compound, space group, case, functional, remark, result
nickel, Fm-3m, [100] tensile deformation with full transverse and shear relaxation, RPBE, past the first instability in PBEsol, true tensile stress (at 30% tensile strain) 31.9 GPa; true tensile stress (at 32.5% tensile strain) 32.4 GPa; true tensile stress (at 35% tensile strain) 32.7 GPa; true tensile stress (at 37.5% tensile strain) 32.6 GPa; true tensile stress (at 40% tensile strain) 32.2 GPa; true tensile stress (at 42.5% tensile strain) 31.6 GPa
aqueous-phase scission of the aluminum–antimony bond in Al(OH)2(H2O)-SbH2 (a molecular model for AlSb) by H3PO4, -, "alternative path (not the lowest found) with the incoming ligand adding to the metal first, 3 extra explicit waters, 1 M etchant", LC-ωPBE-D3(BJ)/SMD//B3LYP-D4, "this method missed its lab check; the metal has fewer neighbors than in many solids, so may react far more easily than its film; the metal may hold too few waters; ωB97M-V's barriers on metals are below measured ones", Gibbs energy barrier at 25 °C (largest rise from the reactants or any minimum reached first) 40.0 kJ/mol
MoO2Cl2* dissociation into MoOCl2* and O* on Si-terminated Mo3Si(110) with 17.7 preadsorbed Mo atoms per nm², -, in-plane cell area 1.35 nm², harmonic transition-state theory on r2SCAN+rVV10//rev-vdW-DF2, "the same calculation in rev-vdW-DF2 missed its lab check on clean surfaces' barriers; the barrier may be far too high, as the path may not begin at the reactant's lowest pose; may be too fast, as any rise to the separated fragments isn't counted", log10 of the reaction probability per collision from the gas (300 °C) 0.0
amorphous 1:4:1 indium-gallium-zinc oxide, -, "O atom (neighbours Ga at 1.86 Å (which has 4 O), Ga at 1.90 Å (3 O), In at 2.25 Å (6 O); 2.49 Å from the defect) at an O vacancy with one H 3.0 Å away (charge 0; as a hydroxyl; the missing O was bonded to 1 In and 2 Ga; the metals nearest to the vacant site are Ga at 1.4 Å, In at 1.7 Å, Ga at 1.7 Å, Ga at 3.3 Å and Ga at 3.4 Å)", HSE06 on r2SCAN geometries, not checked against measurements; a learned potential made the glass; it may ionize in a larger cell, isotropic ¹⁷O hyperfine coupling -49.6 MHz; principal ¹⁷O hyperfine value (smallest in size) -44.1 MHz; principal ¹⁷O hyperfine value (middle in size) -44.5 MHz; principal ¹⁷O hyperfine value (largest in size) -60.1 MHz
reactant complex of the gas-phase ligand exchange CuCl + Si(CH3)3(N(CH3)2) → Cu(N(CH3)2) + SiCl(CH3)3, -, spin singlet, ωB97M-V//ωB97X-D3(BJ), not checked against measurements, enthalpy at 298 K relative to the separated reactants -167.7 kJ/mol
"OH/H2O-terminated GaN(0001) (3:1 ratio, one ligand on every top Ga)", -, "etch step *Ga + *OH + HBr(g) → *Ga-Br + H2O(g) (HBr turning OH into H2O), surface area of 1.05 nm² per cell", r2SCAN+rVV10, "not checked against measurements; a higher saddle may lie on the way; other bonds change too; the polar slab has an unscreened field; the saddle covers only a later part of the step; the saddle may be that of another motion; the surface is metastable, as it has a lower form", activation barrier (from the start of the path) 0.26 eV; transition-state energy (relative to the separated reactants) -0.63 eV
copper, Fm-3m, "ordered substitutional alloy with La occupying 1/16 of the Cu sites, Cu15La, neutral, Im-3m symmetry", DFT-r2SCAN, good to about 1 Å³, volume change per La atom (from the pure host) 24.1 Å³
4H-silicon carbide, -, "Mg-B pair (MgSi–BSi), 4H polytype, charge 0, spin 3/2, on the quasi-cubic site of Si and the quasi-cubic site of Si, about C1 symmetry, nucleus: Si with 4 C at 1.85 to 1.88 Å, 5.08 Å from the atom with the most spin", DFT-HSE06, the ground state is unsure; the isotropic part lacks core polarization, isotropic ²⁹Si hyperfine coupling a 10.1 MHz; axial ²⁹Si hyperfine coupling b (A∥ = a + 2b) -0.35 MHz
amorphous 1:2:1 indium-gallium-zinc oxide, -, "Ga atom (bonded to 6 O; 3.44 Å from the defect) at an O vacancy holding two H (charge 0; as two H on metals; the missing O was bonded to 2 Ga and 1 Zn; nearest metals Zn at 1.7 Å, Ga at 1.9 Å, Ga at 2.1 Å, Ga at 3.1 Å and Zn at 3.3 Å)", HSE06 on r2SCAN geometries, such values missed their lab check; a learned potential made the glass, quadrupole coupling C_Q of ⁷¹Ga -10.7 MHz
splitting of HfH(NH)Cl* into HfHCl* + NH* on the mixed hafnium/nitrogen-terminated HfN(100) surface, -, -, harmonic transition-state theory on optB88-vdW//rev-vdW-DF2, the same calculation in rev-vdW-DF2 missed its lab check on barriers, "log10 of the forward rate constant in s⁻¹ (200 °C) -11.3; log10 of the forward rate constant in s⁻¹ (300 °C) -7.0; log10 of the forward rate constant in s⁻¹ (400 °C) -4.0; log10 of the backward rate constant in s⁻¹ (300 °C, per site at unit coverages) 7.9"
germanium, -, "N-N pair (NGe–NGe), at the measured lattice, charge 0, D3d symmetry, atom: the other of the defect's two N, with 3 Ge as neighbours", DFT-r2SCAN, a nearby empty level may soften the modes too much; the cell may be too small, "single-atom (Einstein) wavenumber (stiffest axis, with all other atoms held) 542 cm-1; single-atom (Einstein) wavenumber (middle axis, with all other atoms held) 541 cm-1; single-atom (Einstein) wavenumber (softest axis, with all other atoms held) 250 cm-1"
Co(0001) clean surface, -, "reaction Ti(NMe2)4 → Ti(NMe2)3* + NMe2* (dissociative adsorption), A = 0.84 nm² per surface cell", r2SCAN+rVV10, crowded by its periodic images, Ti-N distance at the transition state (a bond that the reaction breaks) 3.06 Å; lower bound on the transition state's imaginary frequency 71 cm-1